Simulation summary

formula  symmetry  functional  remark  enthalpy of formation [eV/atom]
tetragonal Nb5S4  I4/m  MS-B86bl  doubtful: it includes the strain energy of another functional's geometry  -0.84
orthorhombic Mo3GeSi5  Imm2  DFT-PBEsol  -  -0.53
rhombohedral V2Pd2C  R-3m  DFT-PBEsol  -  -0.44
monoclinic PbGe3Sn8S8Te2Se2  Cm  DFT-PBEsol  -  -0.35
tetragonal Cs4K4TeSe3  I4mm  DFT-PBEsol  -  -1.07
orthorhombic Sc8Bi3SbS4  Fmm2  DFT-HSE06  -  -1.39
tetragonal Nb2VC2  P4/mbm  PET-MAD-S 1.6 (machine-learned potential)  -  -0.42
tetragonal In8Sn  I4/mmm  SevenNet-l3i5 (machine-learned potential)  -  0.00
monoclinic SnPbSeTe  C2  SCAN+rVV10  -  -0.36
U3PdPt2In3  P-6  MACE-MPA-0 (machine-learned potential)  -  -0.36
tetragonal In5N2P2Sb  I-4m2  DFT-PBEsol  -  0.09
orthorhombic HfTi2Ir2PdZnIn2  Amm2  MS-PBEl  -  -0.61